Simulation summary

compound  symmetry  theory  remark  calculated excitonic binding energy entering the optical bandgap [eV]
LiSnSe₂  Cm  the Wannier-Mott model (on r²SCAN's masses and permittivity)  by the Wannier-Mott model  0.06
ZnBeTe₂  P4̄m2  the Wannier-Mott model (on r²SCAN's masses and permittivity)  by the Wannier-Mott model  0.05